{"compound": "Y₃GeN", "space_group": "Cmcm", "method": "r2SCAN", "electric field gradient Vzz at Ge [×10²¹ V/m²]": 6.57, "Ge-site field-gradient asymmetry parameter": 0.26, "modulus of the germanium nuclear quadrupole coupling e²Qq/h [MHz]": 31.1, "highest pure quadrupole resonance frequency of germanium [MHz]": 5.16, "electric field gradient Vzz at N [×10²¹ V/m²]": 0.68, "N-site field-gradient asymmetry parameter": 0.91}
{"compound": "Cu₂ZnSiSeS₃", "space_group": "Cm", "method": "r2SCAN", "stiffness coefficient c11 [GPa]": 146, "stiffness coefficient c12 [GPa]": 42.6, "stiffness coefficient c13 [GPa]": 67.6, "stiffness coefficient c22 [GPa]": 137, "stiffness coefficient c23 [GPa]": 68.3, "stiffness coefficient c33 [GPa]": 113}
{"compound": "FeRh₅Cu₂", "space_group": "I4/mmm", "method": "r2SCAN", "total magnetic moment per atom [μB per atom]": 0.0}
{"compound": "LaNiRhP₂", "space_group": "P4/nmm", "method": "r2SCAN", "mean net atomic charge of La from Bader analysis [e]": 1.57, "mean net atomic charge of Ni from Bader analysis [e]": -0.07, "mean net atomic charge of Rh from Bader analysis [e]": -0.29, "mean net atomic charge of P from Bader analysis [e]": -0.61}
{"compound": "K₂BeGeSe₄", "space_group": "I-4", "method": "r2SCAN+rVV10 shifted to the HSE06 gap", "n⊥c (λ = 589 nm)": 2.57, "refractive index at 589 nm for light polarized along c": 2.39}
{"compound": "NiIrIn₂", "space_group": "P4/mmm", "method": "r2SCAN", "Re(ε) at 633 nm": -0.50, "imaginary part of the dielectric function at 633 nm": 11}
{"compound": "PbEuZr₂O₆", "space_group": "Imm2", "method": "r2SCAN shifted to the HSE06 gap", "na(589 nm)": 2.54, "b-axis refractive index at 589 nm": 2.53, "refractive index at 589 nm for light polarized along c": 2.52}
{"compound": "Ag₄Al₅", "space_group": "Cm", "method": "r2SCAN", "bare conduction-electron plasma energy Ep [eV]": 6.69, "smallest eigenvalue of the unscreened plasma frequency tensor [eV]": 5.89, "lowest bulk plasmon energy [eV]": 13.33, "localized surface plasmon resonance quality factor −ε1/ε2 at 633 nm": 0.84, "total solar absorptance of an opaque surface [%]": 22, "daylight transmittance of a 10 nm film [%]": 14}